First-principles data

formula & symmetry & case & method & remark & result \\
\hline
Rb$_{2}$S$_{3}$ & No. 36 & (100)-oriented surface, 7.6 Å slab & PBE & - & electron affinity 2.71 eV \\
WCu$_{2}$P$_{2}$Cl$_{2}$ & - & niobium at the tungsten position in a sheet, 1 of 4 replaced & PBE & doubtful & ionization potential 4.52 eV \\
AlSc$_{7}$N$_{8}$ & No. 65 & magnesium at the scandium position (site 3 of 3), 1 of 14 replaced & LDA & doubtful & substitution energy 3.26 eV \\
As1 Br3 Cl2 Mg4 & P-62m & - & PET-OMAD-S+D3(BJ) (machine-learned potential) & - & volume 25.2 Å³ per atom \\
SnSiGe$_{2}$ & No. 122 & (110)-oriented surface, H-terminated 4.2 Å slab & LDA & doubtful: it includes the strain energy of another functional's geometry & surface energy relative to the bulk and H2 molecules 0.172 J/m² \\
TaSiC$_{2}$ & No. 156 & - & LDA & - & density of states within about 0.4 eV of the Fermi level 0.361 states/eV per atom \\
Sn & - & thin film exposing the (110) face, slab thickness of about 10 Å & MS2 & - & work function 4.29 eV \\
Hf2CSn MAX phase & P63/mmc & - & r2SCAN & - & density of states within about 0.4 eV of the Fermi level 0.326 states/eV per atom \\
Ti$_{3}$CN$_{2}$ & No. 139 & (001)-oriented surface, 6.4 Å slab & LDA & - & density of states within about 0.2 eV of the Fermi level 0.329 states/eV per atom \\
YScSi$_{2}$O$_{7}$ & No. 5 & neutral vacant silicon site, 33 atoms per supercell, pure elements as reference & r2SCAN+D3(BJ) & doubtful: it includes the strain energy of another functional's geometry & formation energy 15.91 eV \\
CuNiSb$_{2}$ & No. 164 & (11$\bar{2}$0)-oriented surface, 4.0 Å slab & LDA & - & work function 4.42 eV \\
CoAg & R-3m & (11-20) surface, 9.5 Å film & WC & - & net magnetic moment 0.90 μB per atom \\
ZrSSe & No. 156 & two-dimensional crystal, 5-layer stack & HSE06@PBE & doubtful: differences from other cells or methods may come from unequal k-meshes, smearings or other settings & theoretical smallest direct gap 2.102 eV \\
MoHfSi & No. 62 & (001)-oriented surface, 12.3 Å slab & PBE & - & surface energy 2.40 J/m² \\
TlMoCs$_{2}$F$_{6}$ & No. 225 & - & r2SCAN+D3(BJ) & - & largest spin moment on one atom 1.706 μB \\
SnCuO$_{2}$ & No. 99 & two-dimensional crystal, 3-layer stack & PBEsol & doubtful & density of states within about 0.2 eV of the Fermi level 0.417 states/eV per atom \\